We ran DFT-r2SCAN on tetragonal AgMg in I41/amd and found that its density is 6.09 g/cm³, its energy above competing phases is 39 meV/atom, its cohesive energy is 2.46 eV/atom and its states at Fermi level is 0.21 per eV per atom. Experimentally, AgMg (beta', Pm-3m) has a density of 6.089 g/cm³ (single crystal, 150 K).